Calculated properties

Q: What does LAK on r²SCAN+rVV10 geometries give for 2H-stacked MoSe2 (P63/mmc) in which iron substitutes for 4.17% of the molybdenum atoms (impurity density 6.7×10²⁰ cm⁻³) (bulk layered crystal, periodic array of neutral dopants, at the undoped r2SCAN+rVV10 lattice, site symmetry mm2, no spin-orbit coupling) (remark: not checked against measurements; another form is close in energy, and other methods may prefer it)?
A: The computed centroid of the majority-spin Fe d-derived in-gap level, measured from the valence band maximum is 0.69 eV, the computed bottom of the Fe d level in the majority-spin channel within the bandgap, relative to the valence band maximum is 0.58 eV, the computed top of the majority-spin Fe d impurity band in the band gap, measured from the valence band maximum is 0.81 eV, the majority-spin in-gap Fe d level occupation is 0.0 % and the localisation on the Fe atom of the majority-spin in-gap Fe d band is 34 %.